Simulation summary

Calculations on hexagonal HgPbSe2 (P-6m2) with r²SCAN yield a density of states N(E) averaged over approximately EF ± 0.2 eV of 0.133 states/eV per atom.

Calculations on Cr2SbTe (P-6m2) (+2.4% biaxial strain in the (0001) plane, other dimensions held) with r²SCAN yield a density of states N(E) averaged over approximately EF ± 0.2 eV of 0.314 states/eV per atom, a mean Fermi velocity ⟨vF⟩ of 4.614 10⁵ m/s, a spin polarization ratio near the Fermi energy of 91.67 %, a largest single-site spin moment (m_max) of 3.709 μ_B, a strain energy Es of 12.58 meV/atom and a mean biaxial stress (tension positive) of 3.563 GPa.

Calculations on monoclinic Ge2CO6 (C2) ([010]–[100] shear strain: +4.5%) with HSE06@PBE yield a calculated smallest valence-to-conduction band gap at the same k-point of 5.792 eV.

Calculations on orthorhombic Co3Fe (Pmm2) ((010) in-plane biaxial strain of -2%) with PBE yield a volume of 10.8 Å^3/atom.

Calculations on aluminium antimonide with PBEsol yield an energy difference ΔE with respect to the wurtzite phase of -5.58 meV/atom.

Calculations on Pd3As (I-4) (+1% biaxial strain in the (001) plane) with PBEsol yield a density of states N(E) averaged over approximately EF ± 0.4 eV of 0.430 states/eV per atom, a strain energy Es of 1.265 meV/atom and a mean biaxial stress (tension positive) of 1.384 GPa.

Calculations on orthorhombic CrVRbO6 (Imma) (external pressure of 2 GPa) with r²SCAN+rVV10 yield a me* of 0.49 m0.

Calculations on FeCoNi2B2 (Fmm2) (+1.2% uniaxial strain along [010]) with RPBE yield a magnetic moment per atom of 0.54 μ_B/atom.

Calculations on hexagonal Pt4GePb (P-6m2) with r²SCAN yield a density of states N(E) averaged over approximately EF ± 0.2 eV of 0.560 states/eV per atom.

With r²SCAN, we obtain for orthorhombic perovskite barium lead oxide (-0.5% strain applied along the [100] axis) (remark: doubtful: the gap is so narrow that the bands may be inverted) a directionally averaged hole effective mass (harmonic mean) of 0.637 m0.

With PET-OMat-S+D3(BJ) (machine-learned potential), we obtain for GaAlAsSb (R3m) (+2.25% shear strain between [0001] and [1-100]) a strain energy Es of 1.075 meV/atom and a shearing stress (τ) of 0.602 GPa.

Calculations on tetragonal Ni3Pt2Fe5 (P4/mmm) ((001) in-plane biaxial strain of +0.5%) with PET-OMat-S (machine-learned potential) yield a strain energy Es of 0.510 meV/atom and a mean biaxial stress (tension positive) of 1.333 GPa.